Simulation summary

| Formula | Case | Theory | Remark | Shortest bond from adsorbate Si to surface Re [Å] | Shortest bond from adsorbate H to surface Re [Å] | Largest-magnitude change in Si-H bond length on adsorption (signed) [Å] |
|---|---|---|---|---|---|---|
| adsorbed SiH₄ on bare Re(0001) | adsorbed as the whole molecule, 0.95 per square nanometre | r2SCAN+rVV10 | partly dissociated, with a bond stretched by over 18% | 2.46 | 1.78 | 0.272 |